First-principles data

Q: What does DFT (PBEsol) give for trigonal Pd₂PtF₉ [P321, no. 150] (remark: doubtful: the cell and its end members may not have kept one structure)?
A: The E_mix (ref. PdF₃ and PtF₃, both P321) is -17.42 meV/atom.